Compound & Symmetry & System & Theory & Remark & top zone-centre optical mode [cm-1] \\
\hline
MnP-type palladium monosilicide & - & uniaxial strain ε = -2.4% along [001] & r2SCAN & without LO-TO splitting & 381 \\
monoclinic Sn3Se2I2 & C2/m & in the unit cell of Sn3S2I2 & r²SCAN+rVV10 & without LO-TO splitting & 165 \\
tetragonal Ni2PtHf & P4/mmm & - & r2SCAN & without LO-TO splitting & 230 \\
monoclinic Hf2SnSiO8 & C2/m & - & PBEsol & without LO-TO splitting & 800 \\
tetragonal CuFeN & P4/nmm & pressure: 12 GPa & SevenNet-l3i5 (machine-learned potential) & without LO-TO splitting & 677 \\
trigonal silver hexafluorotitanate (Ag2TiF6) & P-31m & - & r2SCAN & without LO-TO splitting & 596 \\
monoclinic In4SeS3 & Cm & under biaxial strain of +1% in the (100) plane & r²SCAN+D3(BJ) & without LO-TO splitting & 304 \\
hexagonal InCu5 & P-62m & - & PBEsol & without LO-TO splitting & 232 \\
cubic Cu2YMg & Fm-3m & - & PET-OMAD-S (machine-learned potential) & without LO-TO splitting & 236 \\
rock-salt MgSe & Fm-3m & -3% uniaxial strain along [111] & r2SCAN & without LO-TO splitting & 192 \\
V7Re & I4/mmm & - & PET-OMat-S (machine-learned potential) & without LO-TO splitting & 289 \\
trigonal Al2MoTi3C2 & P3m1 & - & PET-OMat-S (machine-learned potential) & without LO-TO splitting & 657 \\